Computed values

Q: What does r²SCAN give for a (511̄) slab of Ta₆Nb₅ (space group C2/m) (remark: on (51−1), with the saddle 0.54 eV below the gas)?
A: The r2SCAN activation energy for H₂O dissociation from the gas phase is 0.00 eV.

Q: What does r²SCAN give for a (112̄1) slab of ZrCoGa (space group P6̄2m) (remark: on the CoGa side of (11−21), with the saddle 0.55 eV below the gas)?
A: The r2SCAN activation energy for H₂O dissociation from the gas phase is 0.00 eV.

Q: What does r²SCAN give for a (110) slab of MnFe₃Al₄ (space group I4/mmm) (remark: on the FeAl side of (110), O next to Al, H to Al and Fe)?
A: The r2SCAN activation energy for H₂O dissociation from the gas phase is 0.05 eV, the kinetic barrier to dissociation of surface-bound H₂O with the r2SCAN meta-GGA is 0.50 eV and the r2SCAN saddle-point energy for H₂O dissociation is 0.055 eV.

Q: What does r²SCAN give for a (010) slab of ScIn₂ (space group Cmmm) (remark: on (010), with the saddle 0.11 eV below the gas)?
A: The r2SCAN activation energy for H₂O dissociation from the gas phase is 0.00 eV.

Q: What does r²SCAN give for a (101̄0) slab of V₂AlN (space group P6₃/mmc) (remark: on (10−10), with the saddle 0.02 eV below the gas)?
A: The r2SCAN activation energy for H₂O dissociation from the gas phase is 0.00 eV.

Q: What does r²SCAN give for a (0001) slab of hafnium tin carbide MAX phase (remark: on the Hf side of (0001), with the saddle 0.65 eV below the gas)?
A: The r2SCAN activation energy for H₂O dissociation from the gas phase is 0.00 eV.

Q: What does r²SCAN give for a (112̄0) slab of ScGaO₃ (space group P6₃cm) (remark: on (11−20), with the saddle 0.61 eV below the gas)?
A: The r2SCAN activation energy for H₂O dissociation from the gas phase is 0.00 eV.

Task: estimate the r²SCAN result for a (011) slab of Dy₃Cu₆Sn₅ (space group Immm) (remark: on the DyCuSn side of (011), with the saddle 0.41 eV below the gas).
Answer: r2SCAN activation energy for H₂O dissociation from the gas phase 0.00 eV

Task: estimate the r²SCAN result for a (112) slab of HfPd₅Si (space group P4/mmm) (remark: on (112), with the saddle 0.68 eV below the gas).
Answer: r2SCAN activation energy for H₂O dissociation from the gas phase 0.00 eV

Task: estimate the r²SCAN result for a (111) slab of VCrIr₂ (space group P4/mmm) (remark: on (111)).
Answer: r2SCAN activation energy for H₂O dissociation from the gas phase 0.00 eV

Q: What does r²SCAN give for a (112̄3) slab of Zr₃N (space group R3̄c) (remark: on (11−23), with the saddle 1.00 eV below the gas)?
A: The r2SCAN activation energy for H₂O dissociation from the gas phase is 0.00 eV.

Task: estimate the r²SCAN result for a (103) slab of BaAuGa₂Ge (space group I4mm) (remark: on the GaGe side of (103), with the saddle 0.26 eV below the gas).
Answer: r2SCAN activation energy for H₂O dissociation from the gas phase 0.00 eV

Q: What does r²SCAN give for a (100) slab of MgZr₃N₄ (space group I4/mmm) (remark: on (100), with the saddle 0.53 eV below the gas)?
A: The r2SCAN activation energy for H₂O dissociation from the gas phase is 0.00 eV.

Task: estimate the r²SCAN result for the (100) surface of LiTmCu4 (space group F-43m) (remark: on (100), with the saddle 0.86 eV below the gas).
Answer: r2SCAN activation energy for H₂O dissociation from the gas phase 0.00 eV

Task: estimate the r²SCAN result for the (130) surface of ZrPtZn (space group Cmcm) (remark: on (130), with the saddle 0.85 eV below the gas).
Answer: r2SCAN activation energy for H₂O dissociation from the gas phase 0.00 eV

Q: What does r²SCAN give for a (010) slab of Zr₃GaC (space group Cmcm) (remark: on (010), with the saddle 0.86 eV below the gas)?
A: The r2SCAN activation energy for H₂O dissociation from the gas phase is 0.00 eV.

Q: What does r²SCAN give for a (112̄0) slab of CuGeAsS (space group R3m) (remark: on (11−20), with the saddle 0.09 eV below the gas)?
A: The r2SCAN activation energy for H₂O dissociation from the gas phase is 0.00 eV.

Q: What does r²SCAN give for a (131) slab of Cu₂Au (space group Cmcm) (remark: on (131), O next to Cu, H to Au and Cu)?
A: The r2SCAN activation energy for H₂O dissociation from the gas phase is 0.64 eV, the kinetic barrier to dissociation of surface-bound H₂O with the r2SCAN meta-GGA is 1.01 eV, the r2SCAN saddle-point energy for H₂O dissociation is 0.643 eV and the r2SCAN energy of H₂O fragments coadsorbed on neighboring sites is 0.02 eV.

Q: What does r²SCAN give for a (102) slab of In₄Sb₃Se (space group I4̄2m) (remark: on (102), O next to In, H to Sb)?
A: The r2SCAN activation energy for H₂O dissociation from the gas phase is 0.37 eV and the r2SCAN saddle-point energy for H₂O dissociation is 0.37 eV.

Task: estimate the r²SCAN result for the (130) surface of Hf3FeN (space group Cmcm) (remark: on (130), with the saddle 0.70 eV below the gas).
Answer: r2SCAN activation energy for H₂O dissociation from the gas phase 0.00 eV

Q: What does r²SCAN give for the (0001) surface of Cr2AlC MAX phase (space group P63/mmc) (remark: on the Cr side of (0001), with the saddle 0.50 eV below the gas)?
A: The r2SCAN activation energy for H₂O dissociation from the gas phase is 0.00 eV.

Task: estimate the r²SCAN result for a (110) slab of Hf₃Sb (space group I4̄) (remark: on (110), with the saddle 0.87 eV below the gas).
Answer: r2SCAN activation energy for H₂O dissociation from the gas phase 0.00 eV

Task: estimate the r²SCAN result for the (112) surface of Hf2Cu2Ga3 (space group Cmcm) (remark: on (112), with the saddle 0.55 eV below the gas).
Answer: r2SCAN activation energy for H₂O dissociation from the gas phase 0.00 eV

Q: What does r²SCAN give for a (110) slab of Sc₂FeIr₅B₂ (space group P4/mbm) (remark: on (110), with the saddle 1.17 eV below the gas)?
A: The r2SCAN activation energy for H₂O dissociation from the gas phase is 0.00 eV.

Task: estimate the r²SCAN result for a (112̄3) slab of V₃N₂ (space group R3̄c) (remark: on (11−23), with the saddle 1.00 eV below the gas).
Answer: r2SCAN activation energy for H₂O dissociation from the gas phase 0.00 eV

Task: estimate the r²SCAN result for a (100) slab of Zr₅SiSb₂ (space group I4/mcm) (remark: on (100), with the saddle 0.98 eV below the gas).
Answer: r2SCAN activation energy for H₂O dissociation from the gas phase 0.00 eV

Q: What does r²SCAN give for a (102) slab of stannite Cu₂HgSiTe₄ (remark: on (102), with the saddle 0.16 eV below the gas)?
A: The r2SCAN activation energy for H₂O dissociation from the gas phase is 0.00 eV.

Q: What does r²SCAN give for a (311̄) slab of Hf₂Ta₂C₃ (space group C2/m) (remark: on (31−1), with the saddle 0.41 eV below the gas)?
A: The r2SCAN activation energy for H₂O dissociation from the gas phase is 0.00 eV.

Task: estimate the r²SCAN result for the (111) surface of L12 TiIr3 (space group Pm-3m) (remark: on (111), with the saddle 0.36 eV below the gas).
Answer: r2SCAN activation energy for H₂O dissociation from the gas phase 0.00 eV

Q: What does r²SCAN give for a (110) slab of Ta₄FeSi (space group P4/mcc) (remark: on the second side of (110))?
A: The r2SCAN activation energy for H₂O dissociation from the gas phase is 0.00 eV.

Task: estimate the r²SCAN result for a (0001) slab of Mo₂Ga₂C (space group P6₃/mmc) (remark: on (0001), with the saddle 0.36 eV below the gas).
Answer: r2SCAN activation energy for H₂O dissociation from the gas phase 0.00 eV

Task: estimate the r²SCAN result for a (001) slab of Cr₃C (space group Pnma) (remark: on (001), with the saddle 0.63 eV below the gas).
Answer: r2SCAN activation energy for H₂O dissociation from the gas phase 0.00 eV